Computed values

At the HSEsol level, a Ru-on-Rh substitution in In$_{2}$RhLa (space group Cmcm) (substitution level 1/8) shows a DOS within ~0.4 eV of E$_{F}$ of 0.341 states/eV per atom.

At the HSE06+D3 level, an isolated sheet of RhBr$_{3}$ (space group C2/m) (1 monolayer) shows a cleavage energy E$_{cl}$ of 0.2 J/m².

According to PBEsol, a (10$\bar{1}$0) slab of Sn$_{2}$AuSb (space group R$\bar{3}$m) (3.6 Å thick film) has a work function of 4.4 eV.

According to r2SCAN, neutral interstitial C in Pd$_{12}$W (space group Im$\bar{3}$) (26-atom supercell, W-rich conditions) has a formation energy of 1.0 eV.

According to r2SCAN+rVV10, AlPt$_{2}$Co$_{3}$ (space group P4/mmm) has a calculated E$_{gap}$ of 0.0 eV.

At the HSE06 level, ordered Ba$_{0.5}$Sr$_{0.5}$Ag$_{4}$Zn (space group P$\bar{6}$m2) shows a second-order elastic constant C$_{33}$ of 98.22 GPa, a second-order elastic constant C$_{44}$ of 19.34 GPa, a highest zone-center phonon frequency of the computed cell of 185.0 cm^-1, an E$_{mix}$ (ref. SrAg$_{4}$Zn and BaAg$_{4}$Zn, both P$\bar{6}$m2) of -0.326 meV atom⁻¹, a Poisson's ratio (Voigt–Reuss–Hill average) of 0.326 and a longitudinal sound speed in the polycrystalline material of 3.356 km/s.

At the r2SCAN level, a (110) slab of InCrHf$_{2}$ (space group P4/mmm) (11.5 Å thick film) (remark: doubtful) shows a work function of 4.5 eV.

According to LDA, an As-on-Sb substitution (site 1 of 3) in ordered InP$_{0.625}$Sb$_{0.375}$ (space group Pm) (substitution level 1/6) (remark: doubtful: it includes the strain energy of another functional's geometry) has a substitution energy of -0.5 eV.

According to PBE0, Ag2Ba2Se5Th (space group C2/m, monoclinic) has a calculated largest gap near E$_{F}$ of 2.480 eV and a calculated gap between the highest occupied and lowest unoccupied levels of 2.480 eV.

According to r2SCAN+rVV10, a (100) slab of SnScBa (space group P4/nmm) (7.4 Å thick film) has a work function of 3.1 eV.

According to HSE06, β-KP$_{2}$BiSe$_{6}$ has a calculated largest gap near E$_{F}$ of 2.655 eV and a calculated gap between the highest occupied and lowest unoccupied levels of 2.655 eV.

At the PBEsol level, SnIn$_{7}$Rh$_{2}$Ca$_{2}$ (space group P1) (dopants on nearby sites) shows a DOS within ~0.4 eV of E$_{F}$ of 0.280 states/eV per atom.

At the HSE06 level, a (100) slab of GaPt$_{2}$Sc$_{2}$ (space group Immm) (6.3 Å thick film) shows a DOS within ~0.2 eV of E$_{F}$ of 0.470 states/eV per atom.

At the PET-OMat-S (machine-learned potential) level, the (11-20) surface of TiTaNb2C3 (space group R3m) (6.2 Å film) shows a surface energy σ of 3.0 J/m².

At the r2SCAN level, a neutral O vacancy (next to 2 Ge and 1 Si) in GeSiO4 (space group I41md) (48-atom cell) shows a mean outward NN displacement Δr around the defect of -0.139 Å and a maximum atomic displacement in the host lattice of 0.474 Å.

According to WC, Ti$_{3}$S (space group Cmcm) (remark: doubtful: it includes the strain energy of another functional's geometry) has an E$_{form}$ of -1.0 eV/atom.

According to HSE06, a neutral Ti vacancy in Ti2Pt9In (space group P4/mmm) (24-atom cell, from the pure elements) (remark: doubtful: it includes the strain energy of another functional's geometry) has a formation energy of 5.0 eV.

According to r2SCAN, Lu substituting for Ba (site 1 of 2) in Ba3TiSn2O9 (space group P-3m1) (1 in 6) has a calculated largest gap near E$_{F}$ of 3.014 eV and a calculated gap between the highest occupied and lowest unoccupied levels of 0.000 eV.

According to PBEsol, a Ti-on-Eu substitution in LaEuI$_{4}$ (space group C2/c) (substitution level 1/4) (remark: doubtful) has a DOS within ~0.4 eV of E$_{F}$ of 0.417 states/eV per atom.

According to r2SCAN+SOC, an As-on-Ge substitution (9-fold site) in Co$_{2}$NiGe$_{2}$ (space group Pmma) (substitution level 1/12) has a substitution energy of 0.1 eV.

According to rVV10, a sheet of Hf2ZrS4Se2 (space group C2) (3 layers) (remark: doubtful) has a m$_{e}$* of 0.46 m0.

According to HSE06+D3(BJ), Bi substituting for Se in GeSe2 (space group C2/m) (1 in 24) (remark: doubtful: it relaxed to a cell whose proportions differ from the given one's by over 8%) has a substitution energy of 1.7 eV.

At the HSE06 level, Mn substituting for Pd (site 3 of 4) in Pd20Te7 (space group R-3) (1 in 20) shows a DOS within ~0.4 eV of E$_{F}$ of 0.334 states/eV per atom, a degree of spin polarisation around E$_{F}$ of -1.42 %, a cell spin magnetic moment of 4.657 Bohr magnetons and a largest local magnetic moment (spin contribution) of 4.535 Bohr magnetons.

At the r2SCAN+rVV10+SOC level, Sn substituting for Al (site 3 of 4) in ScHf3Al8 (space group P3m1) (1 in 24) shows a DOS within ~0.4 eV of E$_{F}$ of 0.362 states/eV per atom.